Computed values

- Zn2LuLa in Fm-3m: anisotropic Eliashberg theory in PBEsol superconducting transition temperature from anisotropic Eliashberg theory 6.5 K
- SnInCl3 in Pnma: r²SCAN+rVV10 volume per atom 27.9 Å3/atom
- CsCl-type potassium hydride in Pm-3m, carriers: holes: a thermal average over PBEsol's bands (fitted to HSE06's) conductivity effective mass of holes from the HSE06 band structure 0.519 m_0
- Th2GeN2Se2 in R-3m: r2SCAN (remark: without LO-TO splitting) highest Γ-point phonon frequency 510 cm⁻¹
- Nb3PTe3 in P6_3/m: r2SCAN magnetization M 0.00 μB per atom
- Al2PdRu in Fm-3m: r2SCAN hyperbolic bandwidth 0.00 eV, CIE 1976 a,b chroma 6, L* colour parameter 73, redness (a*) 6, colour coordinate b* 3, minimum plasma energy over polarizations 4.90 eV
- Na2CuP in Cmcm: r2SCAN high-frequency relative permittivity 8.79, wavenumber of the lowest optical phonon at the Γ point 108 cm⁻¹, highest phonon frequency at Γ with the non-analytical term correction 396 cm⁻¹, mean polar phonon frequency 147 cm⁻¹
- InKCl3F in P6_322: r2SCAN E_form -1.99 eV per atom
- Al2MgB4 in Immm: PBEsol magnetization M 0.00 μB per atom
- RuCaAsF in P4/nmm: phonons alone in r²SCAN, at 300 K electron mean free path λ at room temperature (r2SCAN) 12.0 nm
- Sc3Be2Si2As in R-3m: PBEsol bulk resistivity at room temperature 17.2 μΩ-cm
- V2Ta2PbO11 in R-3m: r2SCAN (remark: without LO-TO splitting) highest Γ-point phonon frequency 1043 cm⁻¹
- BiTl3Hg in I4mm: PBEsol PBEsol orientation-averaged coefficient of linear thermal expansion α at room temperature in the full quasiharmonic approximation 54.9 ppm/°C, PBEsol thermal expansion mode cancellation ratio −α_neg/α_pos at room temperature 0.0 %, (∂T/∂P)_S at room temperature from PBEsol 20.5 K/GPa
- CdBiAsBr2 in P3m1: r²SCAN+D4 ρ 5.98 g/cc, E_hull (compound itself excluded from the hull) 50 meV/atom
- CsCl-type RuZr: phonons alone in PBEsol, at 300 K electron MFP at room temperature 32.1 nm
- Cu3ScCl6 in R-3: r2SCAN ρ 3.21 g/cc, E_hull (compound itself excluded from the hull) 68 meV/atom, cohesive energy (E_coh) 3.62 eV per atom
- MgNi2Sn in Fm-3m: anisotropic Eliashberg theory in PBEsol superconducting transition temperature from anisotropic Eliashberg theory 0.1 K
- Ag3BO3-II in R-3c: HSE06 theoretical direct gap Eg^dir 1.84 eV
- AuLi3Te2 in Pn-3m: r2SCAN volume per atom 23.3 Å3/atom
- CdCsAsO4 in Cc: r2SCAN ε(0) 7.2
- LiCoAl5 in P4/mmm: r2SCAN volume per atom 15.2 Å3/atom
- PdTlTe in P2_13: r2SCAN volume per atom 25.3 Å3/atom
- HfBe2 in P6/mmm: r2SCAN volume per atom 13.1 Å3/atom
- BaKP in Pnma: r²SCAN+rVV10 ρ 3.53 g/cc, cohesive energy (E_coh) 3.10 eV per atom
- chalcopyrite AlInAs2: HSE06 volume per atom 25.4 Å3/atom
- PbF2 in P-62c: r2SCAN ρ 8.49 g/cc, E_hull (compound itself excluded from the hull) 5 meV/atom, cohesive energy (E_coh) 4.08 eV per atom; vs expt.: PbF2 (PbCl2 type, Pnma): cohesive energy 244.2 kcal/mol; PbF2 (phase not stated): density 8.24 g/cm³ (293 K, one of two values)
- GaHg3OF7 in P3m1: the Bethe-Salpeter equation (on r²SCAN's bands) BSE-calculated electron–hole binding energy of the lowest-lying spin-singlet exciton 0.917 eV, energy of the first bright exciton relative to the lowest singlet exciton 0.000 meV, total oscillator strength of the lowest bright exciton 0.44 per nm³, first bright exciton's oscillator strength in its most strongly absorbed polarisation 0.7 per nm³, singlet–triplet energy gap ΔEST 359.6 meV
- MnMgGe in P4/nmm: HSE06 theoretical energy band gap 0.00 eV
- P2-NaCoO2 in P63/mmc: r²SCAN+U Λ50 (r2SCAN+U phonon BTE, 300 K) 43.1 nm, directionally averaged isotopically pure lattice thermal conductivity κ_lat at room temperature from the Boltzmann transport equation with r²SCAN+U 39.51 W m⁻¹ K⁻¹
- SrRhH2 in P4/mmm: r2SCAN phonon-limited resistivity along the most conductive direction at room temperature 3.00 μΩ-cm
- SbO3H in Cc: r2SCAN theoretical energy band gap 2.18 eV
- KMnBi in P4/nmm: r²SCAN+rVV10 E_form -0.40 eV per atom